Relaxed structures from a DFT study of Au on B's site at the B core of the 30° Shockley partial in BAs (F-43m)

They can include metastable forms and reference structures, such as a clean host or a free molecule. Learned potentials proposed many of the starting structures, and made any amorphous part.

The defect in the perfect supercell (As288AuB287, charge -1, net moment 1 μB), relaxed in r2SCAN:
576
Lattice="17.5808 -16.5754 0 17.5808 16.5754 0 0 0 13.5337" pbc="T T T"
As 17.58 -14.501 0
B 19.531 -13.815 0.001
As 13.673 -11.733 0
As 19.529 -11.743 0.001
B 21.479 -11.057 0
B 15.627 -11.046 0
As 9.766 -8.974 0
As 15.625 -8.976 0
As 21.476 -8.985 0.001
B 11.719 -8.284 0
B 17.577 -8.287 -0.001
B 23.425 -8.298 0
As 11.719 -6.214 0
As 17.573 -6.216 -0.001
As 23.389 -6.218 0.022
B 7.815 -5.523 0
B 13.671 -5.524 -0.001
B 19.523 -5.527 0
B 25.324 -5.543 0.006
As 7.814 -3.452 0
As 13.673 -3.454 0
B 3.907 -2.763 0.001
B 9.767 -2.762 0
B 15.627 -2.765 -0.001
B 27.341 -2.692 0.004
As 3.906 -0.692 0
As 9.767 -0.691 0
As 15.629 -0.694 0
As 33.211 -0.685 -0.001
As 27.332 -0.642 0.021
B 0.001 0.001 0.002
B 5.859 -0.002 0.001
B 11.721 -0.002 0
B 17.582 -0.003 0
B 29.305 0.019 0
As 5.857 2.068 0
As 11.722 2.069 0.001
As 17.583 2.069 0.001
As 23.441 2.074 -0.001
As 29.302 2.085 0.001
B 7.812 2.758 0.002
B 13.678 2.754 0.002
B 19.536 2.761 0
B 25.392 2.774 0
B 31.257 2.774 0
As 7.809 4.827 -0.001
As 13.679 4.822 0.007
As 19.536 4.833 0.001
As 25.392 4.843 0
B 9.766 5.527 0.003
B 15.632 5.519 0.004
B 21.489 5.526 0
B 27.347 5.531 -0.001
As 15.634 7.591 0.006
As 21.49 7.598 0.001
B 17.587 8.285 0.004
B 23.442 8.291 0
As 17.593 10.358 0.007
As 23.444 10.362 0
B 19.542 11.05 0.002
As 19.535 13.122 0.001
B 15.623 13.812 0.002
B 11.764 8.215 0.059
B 13.754 11.033 0.058
As 11.902 10.229 0.203
B 16.602 -13.812 1.692
As 16.601 -11.74 1.692
As 22.462 -11.743 1.691
B 18.552 -11.052 1.692
B 12.696 -11.044 1.692
As 12.695 -8.974 1.692
As 18.55 -8.98 1.692
As 24.416 -8.981 1.689
B 8.79 -8.284 1.691
B 14.647 -8.286 1.691
B 20.5 -8.291 1.693
As 8.791 -6.213 1.691
As 14.646 -6.215 1.691
As 20.486 -6.217 1.7
As 26.378 -6.222 1.669
B 10.743 -5.523 1.691
B 16.598 -5.526 1.691
B 22.425 -5.529 1.704
B 28.348 -5.542 1.719
As 4.885 -3.452 1.692
As 10.743 -3.453 1.691
As 16.603 -3.455 1.691
As 22.461 -3.455 1.689
As 28.332 -3.458 1.669
B 6.838 -2.762 1.692
B 12.697 -2.763 1.691
B 18.556 -2.764 1.69
B 24.422 -2.766 1.678
B 30.282 -2.762 1.688
As 0.98 -0.689 1.693
As 6.837 -0.692 1.692
As 12.698 -0.692 1.692
As 18.558 -0.693 1.691
As 24.418 -0.688 1.689
As 30.278 -0.688 1.688
B 2.931 0.001 1.693
B 8.79 -0.003 1.693
B 14.653 -0.005 1.692
B 20.511 -0.001 1.69
B 26.361 0.038 1.704
B 32.232 0.002 1.691
As 2.93 2.072 1.692
As 8.79 2.067 1.693
As 14.654 2.064 1.694
As 20.512 2.071 1.691
As 26.364 2.096 1.7
As 32.23 2.074 1.691
B 4.883 2.761 1.692
B 10.744 2.757 1.694
B 16.607 2.758 1.693
B 22.465 2.764 1.691
B 28.323 2.774 1.693
As 10.747 4.826 1.695
As 16.608 4.829 1.695
As 22.465 4.836 1.692
As 28.323 4.842 1.692
B 6.835 5.522 1.691
B 12.716 5.479 1.721
B 18.561 5.523 1.694
B 24.417 5.532 1.692
As 12.723 7.532 1.727
As 18.563 7.595 1.695
As 24.418 7.602 1.692
B 8.791 8.283 1.688
B 14.666 8.276 1.706
B 20.515 8.288 1.694
As 14.719 10.357 1.727
As 20.518 10.36 1.695
B 16.652 11.047 1.72
B 22.469 11.053 1.692
As 16.612 13.122 1.695
B 18.562 13.815 1.694
As 17.58 -14.503 3.383
B 19.533 -13.813 3.383
As 13.671 -11.739 3.383
As 19.532 -11.741 3.383
B 21.485 -11.051 3.383
B 15.623 -11.05 3.383
As 9.765 -8.973 3.383
As 15.622 -8.978 3.383
As 21.484 -8.979 3.382
B 11.718 -8.284 3.383
B 17.574 -8.289 3.383
B 23.439 -8.29 3.381
As 11.717 -6.214 3.382
As 17.568 -6.217 3.386
As 23.436 -6.217 3.377
B 7.816 -5.522 3.383
B 13.669 -5.525 3.382
B 19.516 -5.527 3.387
B 25.399 -5.532 3.368
As 7.815 -3.452 3.383
As 13.672 -3.454 3.383
As 19.531 -3.455 3.383
As 25.399 -3.457 3.372
As 31.257 -3.454 3.382
B 3.91 -2.761 3.385
B 9.768 -2.763 3.384
B 15.626 -2.766 3.382
B 21.487 -2.763 3.381
B 27.355 -2.766 3.367
As 3.909 -0.69 3.384
As 9.768 -0.692 3.384
As 15.629 -0.696 3.383
As 21.487 -0.691 3.382
As 27.346 -0.687 3.377
As 33.209 -0.691 3.383
B 0 0 3.384
B 5.861 0 3.384
B 11.721 -0.004 3.384
B 17.581 -0.003 3.383
B 23.44 0.001 3.381
B 29.301 0.002 3.38
As 5.861 2.072 3.383
As 11.723 2.066 3.386
As 17.583 2.068 3.384
As 23.441 2.075 3.383
As 29.299 2.075 3.382
B 13.683 2.741 3.395
B 7.814 2.761 3.384
B 19.536 2.761 3.383
B 25.389 2.78 3.387
B 31.253 2.765 3.383
As 7.814 4.833 3.383
As 13.687 4.804 3.4
As 19.537 4.833 3.384
As 25.39 4.846 3.386
B 9.769 5.521 3.385
B 15.635 5.514 3.391
B 21.489 5.527 3.383
B 27.346 5.532 3.383
As 9.769 7.594 3.382
As 15.64 7.588 3.393
As 21.491 7.598 3.384
B 11.728 8.275 3.391
B 17.593 8.284 3.391
B 23.442 8.293 3.383
As 11.726 10.355 3.41
As 17.613 10.358 3.4
As 23.446 10.363 3.383
B 13.687 11.047 3.391
B 19.556 11.05 3.395
As 19.54 13.123 3.386
B 15.631 13.812 3.384
B 16.602 -13.812 5.074
As 16.601 -11.741 5.074
As 22.464 -11.741 5.074
B 18.554 -11.051 5.074
B 12.694 -11.047 5.074
As 12.693 -8.976 5.074
As 18.553 -8.979 5.074
As 24.417 -8.979 5.074
B 8.79 -8.282 5.075
B 14.645 -8.287 5.074
B 20.506 -8.289 5.073
As 8.791 -6.212 5.075
As 14.641 -6.216 5.074
As 20.504 -6.217 5.072
As 26.371 -6.217 5.071
B 10.743 -5.523 5.075
B 16.59 -5.527 5.073
B 22.462 -5.528 5.07
B 28.327 -5.528 5.082
As 4.888 -3.451 5.076
As 10.744 -3.453 5.075
As 16.601 -3.456 5.074
As 22.465 -3.455 5.071
As 28.325 -3.453 5.07
B 6.839 -2.761 5.076
B 12.697 -2.764 5.075
B 18.554 -2.763 5.073
B 24.422 -2.766 5.069
B 30.28 -2.763 5.074
As 0.978 -0.69 5.075
As 6.839 -0.69 5.075
As 12.699 -0.695 5.076
As 18.557 -0.692 5.074
As 24.419 -0.692 5.071
As 30.277 -0.69 5.073
B 2.931 0.001 5.075
B 8.792 -0.001 5.075
B 14.655 -0.012 5.077
B 20.509 0 5.073
B 26.372 0.003 5.069
B 32.231 0 5.074
As 2.93 2.072 5.075
As 8.791 2.07 5.075
As 14.658 2.053 5.079
As 20.511 2.072 5.074
As 26.368 2.079 5.072
As 32.23 2.073 5.074
B 4.883 2.762 5.075
B 10.746 2.759 5.077
B 16.609 2.755 5.078
B 22.463 2.765 5.073
B 28.323 2.767 5.073
As 10.746 4.83 5.077
As 16.612 4.826 5.079
As 22.465 4.838 5.075
As 28.322 4.838 5.074
B 6.837 5.524 5.075
B 12.703 5.513 5.081
B 18.564 5.521 5.078
B 24.414 5.539 5.073
As 12.702 7.588 5.082
As 18.567 7.593 5.079
As 24.416 7.606 5.075
B 8.792 8.285 5.074
B 14.656 8.283 5.081
B 20.519 8.288 5.078
As 14.661 10.358 5.082
As 20.53 10.36 5.08
B 16.617 11.049 5.08
B 22.476 11.053 5.078
As 16.608 13.122 5.077
B 18.561 13.813 5.076
As 17.58 -14.503 6.766
B 19.533 -13.813 6.766
As 13.671 -11.739 6.765
As 19.532 -11.742 6.766
B 21.485 -11.051 6.766
B 15.623 -11.05 6.765
As 9.766 -8.973 6.766
As 15.622 -8.978 6.765
As 21.483 -8.979 6.765
B 11.718 -8.284 6.766
B 17.573 -8.289 6.764
B 23.437 -8.29 6.765
As 11.718 -6.214 6.767
As 17.566 -6.217 6.759
As 23.432 -6.216 6.763
B 7.817 -5.523 6.768
B 13.669 -5.525 6.767
B 19.512 -5.527 6.755
B 25.394 -5.53 6.767
As 7.815 -3.452 6.768
As 13.673 -3.454 6.767
As 19.53 -3.455 6.762
As 25.396 -3.455 6.766
As 31.256 -3.452 6.768
B 3.91 -2.761 6.767
B 9.768 -2.762 6.767
B 15.627 -2.767 6.767
B 21.485 -2.762 6.761
B 27.351 -2.761 6.766
As 3.909 -0.69 6.767
As 9.768 -0.692 6.767
As 15.63 -0.698 6.769
As 21.486 -0.69 6.762
As 27.344 -0.682 6.763
As 33.208 -0.69 6.767
B 0 0 6.766
B 5.861 0 6.767
B 11.722 -0.004 6.767
B 17.582 -0.004 6.767
B 23.439 0.002 6.761
B 29.3 0.004 6.764
As 5.861 2.072 6.767
As 11.723 2.067 6.768
As 17.584 2.067 6.769
As 23.44 2.076 6.763
As 29.299 2.076 6.764
B 13.68 2.747 6.765
B 7.814 2.761 6.767
B 19.536 2.761 6.768
B 25.388 2.784 6.756
B 31.253 2.765 6.765
As 7.814 4.833 6.767
As 13.683 4.814 6.764
As 19.538 4.832 6.769
As 25.39 4.849 6.76
B 9.769 5.522 6.768
B 15.633 5.517 6.768
B 21.49 5.526 6.768
B 27.346 5.533 6.764
As 9.766 7.595 6.768
As 15.636 7.591 6.769
As 21.492 7.598 6.769
B 11.723 8.28 6.772
B 17.59 8.285 6.768
B 23.443 8.293 6.768
As 11.722 10.358 6.756
As 17.602 10.359 6.764
As 23.447 10.363 6.77
B 13.682 11.05 6.772
B 19.55 11.051 6.765
As 19.539 13.123 6.767
B 15.63 13.813 6.768
As 20.479 -6.217 8.441
B 22.413 -5.528 8.432
B 28.328 -5.527 8.443
B 26.356 0.049 8.432
As 26.361 2.103 8.441
B 12.708 5.495 8.45
As 12.711 7.557 8.447
As 14.694 10.359 8.446
B 16.636 11.05 8.449
B 16.602 -13.811 8.457
As 16.6 -11.74 8.457
As 22.461 -11.743 8.458
B 18.552 -11.052 8.456
B 12.696 -11.044 8.456
As 12.695 -8.974 8.457
As 18.549 -8.98 8.455
As 24.412 -8.981 8.458
B 8.79 -8.284 8.459
B 14.648 -8.285 8.457
B 20.499 -8.29 8.453
As 8.792 -6.213 8.46
As 14.646 -6.215 8.457
As 26.363 -6.219 8.467
B 10.743 -5.523 8.459
B 16.598 -5.527 8.456
As 4.885 -3.452 8.46
As 10.744 -3.453 8.459
As 16.603 -3.456 8.458
As 22.457 -3.454 8.452
As 28.324 -3.444 8.466
B 6.838 -2.762 8.459
B 12.697 -2.763 8.459
B 18.556 -2.765 8.456
B 24.417 -2.763 8.46
B 30.28 -2.759 8.459
As 0.979 -0.689 8.458
As 6.837 -0.691 8.459
As 12.698 -0.693 8.459
As 18.558 -0.693 8.458
As 24.416 -0.684 8.452
As 30.277 -0.685 8.457
B 2.931 0 8.458
B 8.791 -0.002 8.458
B 14.653 -0.005 8.46
B 20.511 -0.001 8.457
B 32.232 0.004 8.458
As 2.929 2.071 8.458
As 8.79 2.068 8.458
As 14.654 2.065 8.46
As 20.512 2.071 8.458
As 32.23 2.075 8.457
B 4.882 2.761 8.458
B 10.744 2.757 8.459
B 16.607 2.758 8.46
B 22.465 2.764 8.457
B 28.322 2.775 8.453
As 10.745 4.827 8.459
As 16.608 4.83 8.461
As 22.465 4.836 8.458
As 28.323 4.843 8.455
B 6.834 5.522 8.458
B 18.561 5.523 8.46
B 24.417 5.532 8.457
As 18.563 7.595 8.461
As 24.418 7.602 8.459
B 8.787 8.284 8.459
B 14.66 8.281 8.46
B 20.515 8.288 8.46
As 20.518 10.36 8.46
B 22.469 11.052 8.46
As 16.61 13.124 8.459
B 18.561 13.814 8.459
As 11.844 10.273 9.985
As 17.58 -14.501 10.149
B 19.531 -13.815 10.149
As 13.674 -11.733 10.148
As 19.528 -11.743 10.148
B 21.478 -11.058 10.148
B 15.627 -11.045 10.149
As 9.766 -8.974 10.15
As 15.625 -8.976 10.149
As 21.475 -8.985 10.145
B 11.719 -8.284 10.15
B 17.576 -8.287 10.149
B 23.422 -8.297 10.145
As 17.573 -6.216 10.148
As 23.373 -6.217 10.111
B 13.671 -5.524 10.15
B 19.523 -5.526 10.146
B 25.298 -5.541 10.117
As 19.532 -3.454 10.148
B 15.627 -2.765 10.15
B 21.485 -2.763 10.147
B 27.329 -2.665 10.115
As 21.488 -0.691 10.148
As 27.325 -0.626 10.11
B 0.002 0.001 10.149
B 5.859 -0.002 10.15
B 17.582 -0.003 10.15
B 23.441 0.003 10.147
B 29.303 0.021 10.145
As 23.441 2.075 10.148
As 29.302 2.087 10.145
B 7.812 2.758 10.149
B 25.392 2.775 10.146
B 31.257 2.775 10.148
As 25.392 4.843 10.149
B 27.347 5.531 10.149
B 11.74 8.245 10.132
B 13.721 11.046 10.13
B 15.627 13.814 10.15
As 11.719 -6.214 10.15
B 7.815 -5.523 10.151
As 7.814 -3.452 10.151
As 13.673 -3.454 10.15
As 25.397 -3.455 10.151
As 31.252 -3.445 10.154
B 3.907 -2.763 10.151
B 9.767 -2.762 10.151
As 3.906 -0.692 10.15
As 9.768 -0.691 10.151
As 15.629 -0.695 10.151
As 33.212 -0.683 10.151
B 11.721 -0.001 10.151
As 5.857 2.068 10.15
As 11.722 2.07 10.152
As 17.583 2.069 10.151
B 13.678 2.755 10.152
B 19.536 2.761 10.15
As 7.808 4.827 10.151
As 13.679 4.824 10.153
As 19.537 4.833 10.152
B 9.765 5.524 10.15
B 15.631 5.52 10.152
B 21.489 5.526 10.15
As 9.759 7.596 10.155
As 15.633 7.592 10.154
As 21.49 7.598 10.152
B 17.586 8.286 10.152
B 23.442 8.291 10.151
As 17.591 10.358 10.153
As 23.444 10.362 10.151
B 19.541 11.05 10.152
As 19.535 13.122 10.152
B 16.613 -13.794 11.841
As 22.443 -11.768 11.841
As 16.608 -11.73 11.841
B 12.696 -11.045 11.841
B 18.557 -11.045 11.841
As 12.695 -8.975 11.841
As 18.555 -8.976 11.841
As 24.373 -9.041 11.84
B 26.295 -8.354 11.839
B 8.79 -8.284 11.842
B 14.648 -8.286 11.841
B 20.505 -8.288 11.84
As 26.08 -6.338 11.809
As 8.791 -6.213 11.842
As 14.647 -6.215 11.841
As 20.497 -6.216 11.84
B 10.743 -5.523 11.842
B 16.599 -5.526 11.841
B 22.445 -5.527 11.837
As 4.884 -3.452 11.843
As 10.744 -3.452 11.842
As 16.603 -3.455 11.841
As 22.462 -3.454 11.838
As 28.342 -3.139 11.806
B 6.837 -2.762 11.842
B 12.697 -2.763 11.842
B 18.556 -2.764 11.841
B 24.416 -2.761 11.836
B 30.314 -2.669 11.838
As 0.974 -0.694 11.842
As 6.837 -0.691 11.842
As 12.698 -0.692 11.842
As 18.559 -0.693 11.841
As 24.418 -0.688 11.838
As 30.321 -0.628 11.84
B 2.925 -0.007 11.842
B 8.79 0 11.842
B 14.653 -0.005 11.842
B 20.512 -0.001 11.84
B 26.367 0.02 11.837
B 32.259 0.048 11.841
As 2.921 2.061 11.842
As 8.79 2.071 11.842
As 14.654 2.065 11.844
As 20.512 2.071 11.842
As 26.367 2.086 11.84
As 32.248 2.101 11.841
B 4.869 2.745 11.842
B 10.744 2.762 11.843
B 16.607 2.759 11.843
B 22.465 2.765 11.841
B 28.324 2.771 11.84
As 10.744 4.835 11.844
As 16.607 4.83 11.845
As 22.465 4.836 11.842
As 28.323 4.841 11.841
B 6.801 5.481 11.842
B 12.704 5.518 11.845
B 18.56 5.524 11.843
B 24.417 5.532 11.841
As 18.562 7.596 11.845
As 24.418 7.602 11.842
B 14.659 8.281 11.847
B 20.514 8.288 11.843
As 20.517 10.36 11.844
B 16.611 11.046 11.845
B 22.468 11.052 11.843
As 16.602 13.12 11.844
B 18.555 13.81 11.843
Au 28.268 -5.486 11.912
As 12.706 7.587 11.852
As 14.662 10.353 11.852
As 19.532 -3.454 13.532
As 25.402 -3.459 13.517
As 31.25 -3.456 13.53
B 21.486 -2.764 13.531
As 21.488 -0.691 13.532
B 23.441 0.002 13.531
As 9.768 7.6 13.53
